Simulation summary

## cubic ordered ZnSe$_{0.25}$S$_{0.75}$ (P-43m), point defect Mo$_{\mathrm{i}}$, an ordered alloy
HSE06 results
remark: a lower state may be missing; this method missed its lab check on levels
E$_{ZPL}$ (hole capture, initial charge +1): 1.63 eV
reorganisation energy λ for hole capture by a centre of charge +1: 0.30 eV
mean phonon energy ħω for hole capture at q = +1: 28 meV
lower bound on the electron–phonon coupling strength (Huang–Rhys S) for hole capture at defect charge +1: 10.7
classical activation energy for non-radiative capture of a hole by the defect with charge +1: 1.48 eV
luminescence peak if a centre of charge +1 captures a hole radiatively: 1.33 eV

## cubic ordered Ga$_{0.25}$Al$_{0.75}$P (P-43m), point defect Pb$_{\mathrm{Al}}$, an ordered alloy
HSE06 results
remark: a lower state may be missing; this method missed its lab check on levels
E$_{ZPL}$ (hole capture, initial charge 0): 1.88 eV
reorganisation energy λ for hole capture by a centre of charge 0: 0.26 eV
mean phonon energy ħω for hole capture at q = 0: 40 meV
lower bound on the electron–phonon coupling strength (Huang–Rhys S) for hole capture at defect charge 0: 6.5
classical activation energy for non-radiative capture of a hole by the defect with charge 0: 2.50 eV
luminescence peak if a centre of charge 0 captures a hole radiatively: 1.62 eV

## zinc-blende ZnS (F-43m), point defect B$_{\mathrm{S}}$
DD-RSH-CAM results
E$_{ZPL}$ (hole capture, initial charge -1): 2.30 eV
reorganisation energy λ for hole capture by a centre of charge -1: 0.58 eV
mean phonon energy ħω for hole capture at q = -1: 30 meV
lower bound on the electron–phonon coupling strength (Huang–Rhys S) for hole capture at defect charge -1: 19.6
classical activation energy for non-radiative capture of a hole by the defect with charge -1: 1.27 eV
luminescence peak if a centre of charge -1 captures a hole radiatively: 1.72 eV

## tetragonal ordered Mg$_{0.5}$Zn$_{0.5}$Se (P-4m2), point defect Pt$_{\mathrm{i}}$, an ordered alloy
r²SCAN+rVV10 with HSE06 band edges results
remark: a lower state may be missing; a charge may not be stable
zero-phonon transition energy for electron capture by the q = +1 defect: 2.28 eV
E$_{rel}$ (e⁻ capture at q = +1): 0.74 eV
free-to-bound emission linewidth at 300 K (electron capture in charge state +1): 0.47 eV

## zircon-type ZrSiO$_{4}$, point defect Ta$_{\mathrm{i}}$
HSE06 results
remark: a lower state may be missing; a charge may not be stable; this method missed its lab check on levels
zero-phonon transition energy for electron capture by the q = +4 defect: 3.54 eV
E$_{rel}$ (e⁻ capture at q = +4): 0.87 eV
average phonon energy for electron capture in charge state +4: 86 meV
lower bound on the Huang–Rhys factor S for electron capture in charge state +4: 10.1
classical ΔE$_{b}$ for nonradiative electron capture at charge +4: 2.07 eV
PL band maximum ħω_max for radiative capture of a CBM electron in charge state +4: 2.68 eV

## cubic ordered Mg$_{0.25}$Zn$_{0.75}$Se (P-43m), point defect Sc$_{\mathrm{Mg}}$, an ordered alloy
r²SCAN with HSE06 band edges + a polaron self-interaction correction results
remark: this method missed its lab check on levels
E$_{ZPL}$ (hole capture, initial charge 0): 2.42 eV
reorganisation energy λ for hole capture by a centre of charge 0: 0.28 eV
mean phonon energy ħω for hole capture at q = 0: 24 meV
lower bound on the electron–phonon coupling strength (Huang–Rhys S) for hole capture at defect charge 0: 11.5
classical activation energy for non-radiative capture of a hole by the defect with charge 0: 4.09 eV
PL band width W(300 K) for hole capture by the 0 state: 0.29 eV